Calculated properties

When an O atom (bonded to 2 Ga and 1 Zn; 3.86 Å from the defect) at interstitial H (charge -1; as H on metal; nearest metals Zn at 1.6 Å, Zn at 1.7 Å, Ga at 2.7 Å, Zn at 3.0 Å and Ga at 3.5 Å) in amorphous oxide of Ga and Zn in the atomic ratio 1:2 is calculated with DFT-r2SCAN (remark: such values missed their lab check; a learned potential made the glass; usually not the lowest form at this charge; includes a lasting rearrangement of the glass), the ¹⁷O QCC (C_Q) is 4.39 MHz and the asymmetry parameter η of the electric field gradient tensor is 0.79.
When grain-boundary diffusion of N in the Σ9 (114)[11̄0] symmetric tilt boundary of bcc Mo is calculated with DFT-PBEsol (remark: the same calculation in r2SCAN missed its lab check), the energy of substitutional N relative to the lowest-energy N configuration there is 1.57 eV and the relative energy of interstitial N, referenced to the most stable N state there is 0.00 eV.